r2SCAN meta-GGA predicts that Li1 Na3 S4 Zn2 (Imm2) (+1.6% [100] uniaxial strain) has an electron effective mass of 0.26 m_e.
revPBE predicts that La1 O12 Sb5 (R-3m) (+1.2% (0001) biaxial strain) has an electron effective mass of 1.17 m_e.
DFT-LDA gives WMoS4 (Pm) (-0.5% biaxial strain in the (001) plane) (remark: doubtful) an electron effective mass of 0.55 m_e.
DFT (PBEsol) gives Mg1 O6 Sn2 Zn1 (R3) an electron effective mass of 0.22 m_e.
DFT (PBEsol) predicts that P1 Pb1 S3 (P21/c) (fixed PbPSe3 cell) has an electron effective mass of 0.65 m_e.
PBE+D4 predicts that alpha-quartz SiO2 (P3121) (+1.5% biaxial strain in the (0001) plane, other dimensions held) has an electron effective mass of 0.50 m_e. In experiments on SiO2 (amorphous), the electron mass is 0.5 m_e (film, tunnelling effective mass, thermally grown thin oxide, Fowler-Nordheim tunnelling).
rev-vdW-DF2 gives ordered W0.25Mo0.75S2 (Pmm2) (+1.5% (010) biaxial strain) an electron effective mass of 0.65 m_e.
rSCAN gives an ultrathin sheet of In1 S1 (in-plane εxx = εyy = +1%) an electron effective mass of 0.39 m_e.
DFT (PBEsol) predicts that Cd2MnSeTe2 (Imm2) (-3% biaxial strain in the (001) plane, other dimensions held) (remark: doubtful: the gap is so narrow that the bands may be inverted) has an electron effective mass of 0.23 m_e.
DFT (PBEsol) predicts that Ba1 O6 Sr1 Ti2 (I4mm) ([100], [001] shear strain component = +1.8%) (remark: doubtful: the cells may differ in a second way, such as a distortion that only some of them made, so their differences needn't come from the stated change) has an electron effective mass of 0.64 m_e.
TPSS predicts that cubic BaZrO3 has an electron effective mass of 0.50 m_e.
DFT (PBEsol) predicts that Bi1 Cs1 Nb2 O7 (P4/mmm) has an electron effective mass of 0.52 m_e.
DFT (PBE) gives jadeite (NaAlSi2O6) (C2/c) (+0.75% (001) biaxial strain) an electron effective mass of 0.43 m_e.
DFT (PBE) predicts that Cu1 Li2 Na1 Se4 Ti1 (P-42m) (ε_biax = -3% in the (001) plane, all other strains zero) has an electron effective mass of 1.20 m_e.
DFT (PBE) predicts that B2 Ga1 N2 P1 (P3m1) has an electron effective mass of 0.33 m_e.
r2SCAN meta-GGA gives Pb2 S1 Se5 Sn6 Te2 (Pm) (remark: doubtful: the k-points may have missed a band edge, or a crossing of bands) an electron effective mass of 0.28 m_e.
DFT-LDA predicts that Bi1 Na1 O6 Ti2 (P4mm) (remark: doubtful) has an electron effective mass of 0.78 m_e.
GFN1-xTB (tight binding) gives ordered MoS0.5Se1.5 (P3m1) (+2% (0001) biaxial strain) (remark: doubtful: it relaxed to a cell whose proportions differ from the given one's by over 8%) an electron effective mass of 0.88 m_e.
DFT (PBE) gives Hf2 O16 Si4 Sn1 Zr1 (Immm) (-3.6% (001) biaxial strain) an electron effective mass of 0.63 m_e.
DFT (PBE) predicts that an ultrathin sheet of Se1 Sn1 (in-plane εxx = εyy = +2%) has an electron effective mass of 0.18 m_e.
vdW-DF-cx predicts that Ge1 Sc4 Te7 (P-3m1) has an electron effective mass of 0.64 m_e.
DFT (PBE) gives alpha-PbO2-type MgH2 an electron effective mass of 0.52 m_e.
r2SCAN meta-GGA gives BaCaSn2O6 (Amm2) an electron effective mass of 0.22 m_e.
DFT-LDA gives Al3Ta3N8 (P-6) (at 10 GPa) an electron effective mass of 0.79 m_e.
DFT-LDA gives Ag2 Nb1 O6 V1 (Fm-3m) an electron effective mass of 0.25 m_e.
PBE+D3(BJ) predicts that Cd1 P1 Te3 (C2/m) (+3.6% (001) biaxial strain) (remark: doubtful: the gap is so narrow that the bands may be inverted) has an electron effective mass of 0.12 m_e.
DFT (PBEsol) gives Na2 Nb1 O6 Ta1 (Pmm2) (remark: doubtful) an electron effective mass of 0.41 m_e.
DFT (PBEsol) gives Ca3 F8 Zn1 (Cmmm) (-3.6% (100) biaxial strain) an electron effective mass of 0.59 m_e.
DFT-LDA predicts that LiInO2 (P63/mmc) has an electron effective mass of 0.32 m_e.
r2SCAN+rVV10 predicts that B2 N3 Sc1 (Fmm2) (fixed AlB2N3 cell) has an electron effective mass of 0.66 m_e.
vdW-DF-C09 predicts that O6 Sn1 Sr2 Zr1 (Amm2) (2 GPa) has an electron effective mass of 0.31 m_e.
DFT (PBEsol) predicts that ZrSi5C4Ge2 (R3) has an electron effective mass of 0.63 m_e.